First-principles data

ωB97M-V//r2SCAN+rVV10 predicts that HNEtMe adsorbed on α-cristobalite SiO2(101) with 4.9 single silanols per nm² (coverage 0.61 per nm², intact) (remark: the same calculation in r2SCAN+rVV10 missed its lab check; at best metastable, as a reacted form is lower in r2SCAN+rVV10) has an adsorption energy (negative if bound) of -0.89 eV. RPA@PBEsol//r2SCAN+rVV10 gives acetylacetone (enol) adsorbed on Si(100)-(2×1), with one H on each dimer atom (coverage 0.85 per nm², intact) (remark: not checked against measurements; at best metastable, as a reacted form is lower in r2SCAN+rVV10) an adsorption energy (negative if bound) of -0.32 eV. RPBE-D3//r2SCAN+rVV10 predicts that atomic F adsorbed on bare tetragonal SrTiO3(001), TiO2-ended (coverage 0.83 per nm²) (remark: not checked against measurements; a self-trapped state could be lower; the gap nearly closes, so it's sensitive to the cell and method; the real surface's reconstruction is left out) has an adsorption energy (negative if bound) of -3.55 eV and an adsorption energy (against half a free F2 molecule) of -2.57 eV. RPBE-D3//r2SCAN+rVV10 predicts that Ta(NMe2)5 adsorbed on hydroxylated anatase TiO2(001), with 4.7 terminal OH per nm² (coverage 0.78 per nm², intact) (remark: not checked against measurements; the gap nearly closes, so it's sensitive to the cell and method; the real surface's reconstruction is left out; at best metastable, as a reacted form is lower in r2SCAN+rVV10) has an adsorption energy (negative if bound) of -1.02 eV. r2SCAN+rVV10 predicts that SiH3 adsorbed on Ru(0001), with a full layer of H in fcc hollows (coverage 0.99 per nm², intact) (remark: not checked against measurements; a bond of the surface opens) has an adsorption energy (negative if bound) of -1.95 eV. RPBE-D3//r2SCAN+rVV10 gives acetic acid adsorbed on fluorinated β-Ga2O3(010), with 2.9 terminal F and 8.7 bridging F per nm² (coverage 0.73 per nm², intact) (remark: not checked against measurements; the surface is metastable, as it has a lower form) an adsorption energy (negative if bound) of -1.35 eV. optB88-vdW//rev-vdW-DF2 gives N(CH$_3$)$_3$/Al$_3$Ti(110) (Al-terminated) (remark: the same calculation in rev-vdW-DF2 missed its lab check) an adsorption energy (negative if bound) of -1.10 eV and a formation energy (against CH4(g), NH3(g) and H2(g)) of 1.52 eV. rev-vdW-DF2 gives Rh(111) with adsorbed NH$_3$ and no other surface species or termination layer (coverage 1.01 per nm², intact) (remark: the same calculation in r2SCAN+rVV10 missed its lab check) an adsorption energy (negative if bound) of -1.15 eV. r2SCAN+rVV10//rev-vdW-DF2 gives SiH$_2$Cl$_2$ on Si-terminated RhSi(011) in the MnP structure, indexed with b < a < c (remark: the same calculation in rev-vdW-DF2 missed its lab check; some starts fell apart, so it may be short-lived) an adsorption energy (negative if bound) of -0.53 eV and a formation energy (against HCl(g), SiH4(g) and H2(g)) of -2.19 eV. r2SCAN+rVV10 predicts that atomic Cl on clean non-crystalline HfO$_2$ (coverage 0.84 per nm²) (remark: not checked against measurements; one small patch, and a learned potential made the glass) has an adsorption energy (negative if bound) of -1.86 eV and an adsorption energy (against half a free Cl2 molecule) of -0.55 eV. rev-vdW-DF2 predicts that Ni(iPr-dad)2 adsorbed on Al/Ni-terminated NiAl(110) precovered with 12.2 Al per nm² (1.64 nm² cell, iPr-dad: 1,4-diisopropyl-1,4-diazabutadiene) (remark: this method missed its lab check on clean surfaces) has an adsorption energy (negative if bound) of -1.19 eV. RPBE//rev-vdW-DF2 predicts that PH$_3$ adsorbate on the silicon-terminated (112) face of tetragonal-phase MoSi$_2$ (remark: the same calculation in rev-vdW-DF2 missed its lab check) has an adsorption energy (negative if bound) of -0.24 eV. r2SCAN+rVV10 predicts that WCp2H2 adsorbed on hydroxylated α-Al2O3(0001), with 15.3 bridging OH per nm² (coverage 0.73 per nm², intact) (remark: not checked against measurements) has an adsorption energy (negative if bound) of -0.95 eV. r2SCAN+rVV10//rev-vdW-DF2 predicts that CH$_3$NCH$_2$ on Al-terminated θ-CuAl$_2$(001) (remark: the same calculation in rev-vdW-DF2 missed its lab check) has an adsorption energy (negative if bound) of -2.67 eV and a formation energy (against CH4(g), NH3(g) and H2(g)) of 0.82 eV. HSE06-D3//r2SCAN+rVV10 gives SiCl$_4$ on the fully Si–H terminated 4H-SiC(0001) surface (coverage 1.02 per nm², intact) (remark: not checked against measurements) an adsorption energy (negative if bound) of -0.44 eV. rev-vdW-DF2 gives AlF$_3$_ads on tungsten (110) (remark: this method missed its lab check) an adsorption energy (negative if bound) of -1.97 eV and a formation energy (against Al(s), HF(g) and H2(g)) of -5.69 eV.